First-principles data

Q: What does PBEsol+DMFT give for antiperovskite Mn4N in Pm-3m?
A: The largest lasting moment of a d shell in the paramagnet is 3.865 μB and the largest instantaneous moment of a d shell is 3.955 μB.